Simulation summary

We ran r2SCAN+D3(BJ)-ATM on ZnCdSn3O8 in Cm (+1% uniaxial strain along [010]) and found that its calculated lowest direct band-gap energy E_dir is 1.896 eV.